Computed values

| compound | space group | functional | result |
|---|---|---|---|
| Mn3Pt12Si | P4/mmm | r2SCAN | principal EFG component V<sub>zz</sub> at the Si site -0.33 ×10²¹ V/m² |
| Ti-Co-Pt compound Ti<sub>3</sub>CoPt<sub>2</sub> | P4/mmm | r2SCAN | principal EFG component V<sub>zz</sub> at the Pt site -9.64 ×10²¹ V/m²; asymmetry parameter of the electric field gradient at Pt 0.00 |
| Sr-Ca-Ir-Ga compound SrCaIrGa | R3m | r2SCAN+rVV10 | principal EFG component V<sub>zz</sub> at the Ir site 14.4 ×10²¹ V/m²; asymmetry parameter of the electric field gradient at Ir 0.00; absolute value of the nuclear quadrupole coupling constant of iridium 283 MHz; highest-frequency Ir NQR line 142 MHz |
| HgPaSnI6 | P-31c | r2SCAN+rVV10 | principal EFG component V<sub>zz</sub> at the Hg site -0.56 ×10²¹ V/m²; asymmetry parameter of the electric field gradient at Hg 0.00; absolute value of the nuclear quadrupole coupling constant of mercury 5.25 MHz; highest-frequency Hg NQR line 2.63 MHz |
| Ta-Pt compound Ta<sub>8</sub>Pt | Fmmm | r2SCAN | principal EFG component V<sub>zz</sub> at the Pt site -6.60 ×10²¹ V/m²; asymmetry parameter of the electric field gradient at Pt 0.21 |
| Sc-Ir-Ga compound Sc<sub>11</sub>Ir<sub>4</sub>Ga<sub>9</sub> | Cmmm | r2SCAN | principal EFG component V<sub>zz</sub> at the Ir site 29.8 ×10²¹ V/m²; asymmetry parameter of the electric field gradient at Ir 0.93; absolute value of the nuclear quadrupole coupling constant of iridium 588 MHz; highest-frequency Ir NQR line 334 MHz |
| Mn-Ni-Pt compound Mn<sub>6</sub>NiPt | P4/mmm | r2SCAN | principal EFG component V<sub>zz</sub> at the Pt site -0.40 ×10²¹ V/m²; asymmetry parameter of the electric field gradient at Pt 0.00 |
| Sc-Pt-Au compound ScPtAu<sub>2</sub> | I4/mmm | r2SCAN | principal EFG component V<sub>zz</sub> at the Pt site -23.3 ×10²¹ V/m²; asymmetry parameter of the electric field gradient at Pt 0.00 |
| C<sub>3</sub>I<sub>2</sub>O<sub>3</sub>Os | C2/m | r2SCAN+rVV10 | principal EFG component V<sub>zz</sub> at the Os site -10.1 ×10²¹ V/m²; asymmetry parameter of the electric field gradient at Os 0.31; absolute value of the nuclear quadrupole coupling constant of osmium 210 MHz; highest-frequency Os NQR line 107 MHz |
| strontium bismuth oxide Sr<sub>5</sub>Bi<sub>3</sub>O | I4/mcm | r2SCAN+rVV10 | principal EFG component V<sub>zz</sub> at the O site -0.52 ×10²¹ V/m²; asymmetry parameter of the electric field gradient at O 0.01; absolute value of the nuclear quadrupole coupling constant of oxygen 0.325 MHz; highest-frequency O NQR line 0.097 MHz |
| Ti-Mo-Pt compound Ti<sub>3</sub>Mo<sub>2</sub>Pt | P4/mmm | r2SCAN | principal EFG component V<sub>zz</sub> at the Pt site -26.1 ×10²¹ V/m²; asymmetry parameter of the electric field gradient at Pt 0.00 |
| Ni-Rh-Pt compound NiRh<sub>2</sub>Pt | P4/mmm | r2SCAN | principal EFG component V<sub>zz</sub> at the Pt site -3.89 ×10²¹ V/m²; asymmetry parameter of the electric field gradient at Pt 0.00 |
| Mn-Pt-Au-Zn compound MnPtAuZn | P4mm | r2SCAN | principal EFG component V<sub>zz</sub> at the Au site 6.32 ×10²¹ V/m²; asymmetry parameter of the electric field gradient at Au 0.00; absolute value of the nuclear quadrupole coupling constant of gold 83.7 MHz; highest-frequency Au NQR line 41.8 MHz |
| Hg<sub>2</sub>SeTe | I-42d | r2SCAN+rVV10 | principal EFG component V<sub>zz</sub> at the Hg site -1.65 ×10²¹ V/m²; asymmetry parameter of the electric field gradient at Hg 0.51; absolute value of the nuclear quadrupole coupling constant of mercury 15.5 MHz; highest-frequency Hg NQR line 8.06 MHz |
| lanthanum nickel platinum carbide La<sub>2</sub>NiPtC | P4/mmm | r2SCAN | principal EFG component V<sub>zz</sub> at the Pt site -0.25 ×10²¹ V/m²; asymmetry parameter of the electric field gradient at Pt 0.00 |
| GeLaOsSi | P2<sub>1</sub>/m | r2SCAN | principal EFG component V<sub>zz</sub> at the Os site -10.5 ×10²¹ V/m²; asymmetry parameter of the electric field gradient at Os 0.62 |
| Ba-Ag-Au-In compound BaAgAu<sub>2</sub>In | I-4m2 | r2SCAN | principal EFG component V<sub>zz</sub> at the Au site -19.6 ×10²¹ V/m²; asymmetry parameter of the electric field gradient at Au 0.57; absolute value of the nuclear quadrupole coupling constant of gold 259 MHz; highest-frequency Au NQR line 137 MHz |
| Pd2PtGa2 | Cmc21 | r2SCAN | principal EFG component V<sub>zz</sub> at the Pt site 8.73 ×10²¹ V/m²; asymmetry parameter of the electric field gradient at Pt 0.66 |
| Li-Au-Tl compound Li<sub>5</sub>Au<sub>2</sub>Tl | I4/mmm | r2SCAN | principal EFG component V<sub>zz</sub> at the Au site 7.26 ×10²¹ V/m²; asymmetry parameter of the electric field gradient at Au 0.00; absolute value of the nuclear quadrupole coupling constant of gold 96.0 MHz; highest-frequency Au NQR line 48.0 MHz |
| Sm-Ir-In compound SmIrIn<sub>2</sub> | Cmcm | r2SCAN | principal EFG component V<sub>zz</sub> at the Ir site 11.5 ×10²¹ V/m²; asymmetry parameter of the electric field gradient at Ir 0.71; absolute value of the nuclear quadrupole coupling constant of iridium 227 MHz; highest-frequency Ir NQR line 122 MHz |
| IrS<sub>6</sub>Te<sub>2</sub> | C2/m | r2SCAN+rVV10 | principal EFG component V<sub>zz</sub> at the Ir site 5.46 ×10²¹ V/m²; asymmetry parameter of the electric field gradient at Ir 0.91; absolute value of the nuclear quadrupole coupling constant of iridium 108 MHz; highest-frequency Ir NQR line 60.8 MHz |
| yttrium gold sulfide Y<sub>2</sub>AuS | Cmcm | r2SCAN | principal EFG component V<sub>zz</sub> at the Au site -33.3 ×10²¹ V/m²; asymmetry parameter of the electric field gradient at Au 0.24; absolute value of the nuclear quadrupole coupling constant of gold 440 MHz; highest-frequency Au NQR line 222 MHz |
| Y-Pt-Ga compound Y<sub>4</sub>PtGa<sub>3</sub> | Pmm2 | r2SCAN | principal EFG component V<sub>zz</sub> at the Pt site 23.2 ×10²¹ V/m²; asymmetry parameter of the electric field gradient at Pt 0.49 |
| AuCuSe<sub>3</sub>Te | P2<sub>1</sub>/m | r2SCAN | principal EFG component V<sub>zz</sub> at the Au site 22.9 ×10²¹ V/m²; asymmetry parameter of the electric field gradient at Au 0.11 |
| Mn-Rh-Pt compound MnRhPt<sub>2</sub> | P4/mmm | r2SCAN | principal EFG component V<sub>zz</sub> at the Pt site -4.86 ×10²¹ V/m²; asymmetry parameter of the electric field gradient at Pt 0.43 |
| rubidium gold telluride Rb<sub>5</sub>Au<sub>2</sub>Te | I4/mcm | r2SCAN | principal EFG component V<sub>zz</sub> at the Au site -14.5 ×10²¹ V/m²; asymmetry parameter of the electric field gradient at Au 0.55; absolute value of the nuclear quadrupole coupling constant of gold 192 MHz; highest-frequency Au NQR line 101 MHz |
| V2MoAu | P4/nmm | r2SCAN | principal EFG component V<sub>zz</sub> at the Au site -11.2 ×10²¹ V/m²; asymmetry parameter of the electric field gradient at Au 0.00 |
| Ba-Rh-Pt compound Ba<sub>8</sub>Rh<sub>2</sub>Pt | C2/m | r2SCAN+rVV10 | principal EFG component V<sub>zz</sub> at the Pt site 10.8 ×10²¹ V/m²; asymmetry parameter of the electric field gradient at Pt 0.96 |
| Sr-Pd-Au compound Sr<sub>2</sub>PdAu | P2<sub>1</sub>/m | r2SCAN | principal EFG component V<sub>zz</sub> at the Au site 18.3 ×10²¹ V/m²; asymmetry parameter of the electric field gradient at Au 0.44 |
| strontium iron iridium oxide Sr<sub>3</sub>Fe<sub>2</sub>IrO<sub>9</sub> | P-3m1 | r2SCAN+U | principal EFG component V<sub>zz</sub> at the Ir site 0.84 ×10²¹ V/m²; asymmetry parameter of the electric field gradient at Ir 0.00; absolute value of the nuclear quadrupole coupling constant of iridium 16.5 MHz; highest-frequency Ir NQR line 8.25 MHz |
| MnAuTe2 | P21/m | r2SCAN+rVV10 | principal EFG component V<sub>zz</sub> at the Au site -34.0 ×10²¹ V/m²; asymmetry parameter of the electric field gradient at Au 0.20 |
| Ca-Ag-Au compound Ca<sub>2</sub>AgAu<sub>2</sub> | P4/mbm | r2SCAN | principal EFG component V<sub>zz</sub> at the Au site 18.9 ×10²¹ V/m²; asymmetry parameter of the electric field gradient at Au 0.21; absolute value of the nuclear quadrupole coupling constant of gold 250 MHz; highest-frequency Au NQR line 126 MHz |